First-principles data

According to r2SCAN+rVV10, the band of the symmetric C-H stretch of CH3 bonded to N (2 modes per cell) at the reacting site before the step O-H* + (O)2Hf(NEtMe)2* → (O)3Hf(NEtMe)* + HNEtMe (earlier: Hf(NEtMe)4 binds at O-H and loses NEtMe as HNEtMe, then the grafted group loses NEtMe as HNEtMe to another O-H) on amorphous SiO2 with 4.1 OH per nm² (1.5 nm² cell) (remark: such values missed their lab check in r2SCAN+rVV10; one small patch, and a learned potential made the glass) has a harmonic wavenumber (intensity-weighted mean) of 2956 cm-1, an anharmonic wavenumber (Morse estimate) of 2820 cm-1 and a harmonic wavenumber with D in place of H of 2123 cm-1.